Simulation summary

compound & case & functional & remark & result \\
\hline
one O$_{2}$ molecule on suspended, defect-free monolayer InSe & at the maximum of the minimum-energy path through the sheet & r²SCAN+rVV10 & the gas bonds to the opening on its way, and may stay there; the molecule can also react with the sheet & rim widening, average in-plane displacement of the nearest In atoms away from the permeant 0.04 angstrom; rim widening, average in-plane displacement of the nearest Se atoms away from the permeant 0.38 angstrom; displacement of the most displaced sheet atom 0.40 angstrom; sheet distortion energy ΔE$_{dist}$ 0.93 eV; net spin magnetisation 2 Bohr magnetons \\
one Ar atom on free-standing monolayer h-BN with a four-atom hole (one N and its three neighbours) whose 6 rim atoms each carry one H & at the transition state for passing through & r²SCAN+rVV10 & - & rim widening, average in-plane displacement of the nearest N atoms away from the permeant 0.12 angstrom \\
one He atom on free-standing monolayer 1H-MoS2 with a hole of one ring (three Mo and three S columns) & at the maximum of the minimum-energy path through the sheet & r²SCAN+rVV10 & - & rim widening, average in-plane displacement of the nearest S atoms away from the permeant 0.02 angstrom; displacement of the most displaced sheet atom 0.03 angstrom; net spin magnetisation 0.00 Bohr magnetons; max. antiparallel local moment (PAW sphere, absolute value) 0.40 Bohr magnetons; magnitude of the largest atomic moment in its PAW sphere 0.48 Bohr magnetons \\
lone NO molecule on a substrate-free, pristine SiO$_{2}$ sheet with the hexagonal bilayer structure & sitting at its minimum in the opening & r²SCAN+rVV10 & - & rim widening, average in-plane displacement of the nearest O atoms away from the permeant 0.01 angstrom; rim widening, average in-plane displacement of the nearest Si atoms away from the permeant 0.00 angstrom \\
one Ar atom on free-standing graphene with a divacancy whose 4 rim atoms each carry one H & at the maximum of the minimum-energy path through the sheet & r²SCAN+rVV10 & - & rim widening, average in-plane displacement of the nearest H atoms away from the permeant 0.35 angstrom; displacement of the most displaced sheet atom 0.94 angstrom; sheet distortion energy ΔE$_{dist}$ 3.36 eV; net spin magnetisation 0.00 Bohr magnetons \\